Computed values

Crystal; Theory; Remark; Result
insertion reaction MoO2I2 + SiF2 → MoO2(SiF2I)I in the gas phase; PBE0-D3(BJ) on a saddle from the learned potential OrbMol-v2; "not checked against measurements; DFT didn't confirm this saddle"; "transition-state electronic energy relative to the separated reactants (singlet path, step 1 of 2) -23.2 kJ/mol; transition-state electronic energy relative to the separated reactants (singlet path, step 2 of 2) -79.6 kJ/mol"
gas-phase conversion of MoCl4 to Mo(SiH3)Cl3 via silylation by Si2H6 with release of SiH3Cl; ωB97M-V on a saddle from the learned potential OrbMol-v2; "not checked against measurements; DFT didn't confirm this saddle"; transition-state electronic energy relative to the separated reactants (triplet path) 97.6 kJ/mol